DFT results

Calculations on CdPtSn [F-43m] (on the lattice of MgPtSn) with PBEsol yield a density of states within about 0.2 eV of the Fermi level of 0.382 states/eV per atom, a mean Fermi velocity of 10.96 10⁵ m/s, a shear modulus (Hill average) of 26.61 GPa, a Young's modulus (Hill average) of 74.71 GPa, an elastic constant C11 of 162.1 GPa and an elastic constant C12 of 113.0 GPa.
With r2SCAN+SOC, we obtain for MnCu3Zn4 [P4/mmm] a density of states within about 0.2 eV of the Fermi level of 0.367 states/eV per atom, a largest spin moment on one atom of 3.391 μB and a largest orbital moment on one atom, in size of 0.005 μB.
Calculations on TaS [P63/mmc] with PBEsol yield a density of states within about 0.2 eV of the Fermi level of 0.608 states/eV per atom, a mean Fermi velocity of 6.163 10⁵ m/s, a shear modulus (Hill average) of 104.8 GPa, a Young's modulus (Hill average) of 270.9 GPa, an elastic constant C11 of 293.9 GPa and an elastic constant C12 of 171.1 GPa.
With PBEsol+D3(BJ), we obtain for CsNaCd2Sb2 [P-3m1] (+3% uniaxial strain along [1-100]) a density of states within about 0.2 eV of the Fermi level of 0.088 states/eV per atom.